Calculated properties

At the r2SCAN level, VCuGaAl in Pmmm shows a σ_abs/V for a small spherical nanoparticle in water at λ = 400–700 nm of 12 μm²/μm³ and a σ_abs/V for a small spherical nanoparticle in water at λ = 700–1350 nm of 5.8 μm²/μm³.
At the r2SCAN level, V3W intermetallic in P4/mmm, #123 shows a σ_abs/V for a small spherical nanoparticle in water at λ = 400–700 nm of 11 μm²/μm³ and a σ_abs/V for a small spherical nanoparticle in water at λ = 700–1350 nm of 5.2 μm²/μm³.
At the r2SCAN level, the yttrium palladium phosphide Y4Pd12P in Im-3m, #229 shows a σ_abs/V for a small spherical nanoparticle in water at λ = 400–700 nm of 13 μm²/μm³ and a σ_abs/V for a small spherical nanoparticle in water at λ = 700–1350 nm of 5.3 μm²/μm³.
According to r2SCAN, the barium strontium copper germanide BaSrCuGe3 in Fmmm, #69 has a σ_abs/V for a small spherical nanoparticle in water at λ = 400–700 nm of 12 μm²/μm³ and a σ_abs/V for a small spherical nanoparticle in water at λ = 700–1350 nm of 5.1 μm²/μm³.
At the r2SCAN level, the zirconium tin germanide Zr5SnGe2 in I4/mcm, #140 shows a σ_abs/V for a small spherical nanoparticle in water at λ = 400–700 nm of 15 μm²/μm³ and a σ_abs/V for a small spherical nanoparticle in water at λ = 700–1350 nm of 6.8 μm²/μm³.
According to r2SCAN, Ca3Ag8 intermetallic in C2/m, #12 has a σ_abs/V for a small spherical nanoparticle in water at λ = 400–700 nm of 41 μm²/μm³ and a σ_abs/V for a small spherical nanoparticle in water at λ = 700–1350 nm of 4.3 μm²/μm³.
According to r²SCAN+rVV10, Ag5PTe2Se4 in Amm2 has a σ_abs/V for a small spherical nanoparticle in water at λ = 400–700 nm of 11 μm²/μm³ and a σ_abs/V for a small spherical nanoparticle in water at λ = 700–1350 nm of 3.4 μm²/μm³.
According to r2SCAN, Ba3Pt2Ga2 intermetallic in Immm, #71 has a σ_abs/V for a small spherical nanoparticle in water at λ = 400–700 nm of 23 μm²/μm³ and a σ_abs/V for a small spherical nanoparticle in water at λ = 700–1350 nm of 7.0 μm²/μm³.